| compound | symmetry | system | theory | remark | result |
|---|---|---|---|---|---|
| InSc3 | No. 221 | (111) surface plane, thickness t = 7.7 Å | PBEsol | - | mean distance to the closest neighbouring atom 3.112 angstrom; film thickness measured between the outermost atomic centers 5.219 angstrom; shortest interatomic distance d_min 3.101 angstrom |
| ZnBa2N2 | No. 71 | at a (100) biaxial strain of -1% | PBEsol | - | lattice parameter a 4.082 angstrom; unit-cell parameter b 4.171 angstrom; unit-cell parameter c 12.69 angstrom |
| BaSi6N8 | Imm2 | C substituting for N (site 1 of 3), 6.25% C | HSE06@PBE | - | calculated largest spacing between adjacent energy levels near the Fermi level 1.893 eV; calculated energy gap between occupied and unoccupied states 1.783 eV; net spin magnetisation per cell 1 Bohr magnetons; max. atomic spin moment m_s 0.212 Bohr magnetons |
| Si6ON7 | No. 1 | middle dopant pair | PBEsol | doubtful: it includes the strain energy of another functional's geometry | pair interaction energy (negative = attractive) -1.193 eV |
| SnGeSSe | Pmc21 | sheet, 2 layers | rev-vdW-DF2 | - | calculated VBM–CBM gap 0.82 eV |
| Pd3TaTi2SiGe2 | No. 6 | - | r²SCAN | - | mean separation ⟨d⟩ between germanium and its 9 closest neighbors 2.625 angstrom; mean separation ⟨d⟩ between silicon and its 9 closest neighbors 2.600 angstrom |
| AlInO3 | No. 9 | (010) surface plane, thickness t = 12.3 Å | SevenNet-0 (machine-learned potential) | - | surface energy γ 1.15 J m⁻² |
| normal spinel Mg2TiO4 | Fd-3m | neutral Mg-on-Ti antisite, 28-atom cell, from the pure elements | LDA | doubtful: it includes the strain energy of another functional's geometry | E_f 7.50 eV |
| CrSr3N3 | No. 176 | (0001) surface plane, thickness t = 13.1 Å | PBE | doubtful | surface energy γ 0.62 J m⁻² |
| InBP2 | No. 156 | (11-20) surface plane, thickness t = 7.3 Å | PBE+D3(BJ) | - | calculated minimum vertical band gap 1.000 eV |
| Ga6Te3Se2S | - | sheet | r²SCAN | - | calculated VBM–CBM gap 1.63 eV |
| VTi2WO8 | No. 35 | neutral O vacancy (site 1 of 4), supercell size: 24 atoms, reference: pure elements | LDA | doubtful: it includes the strain energy of another functional's geometry | E_f 5.56 eV |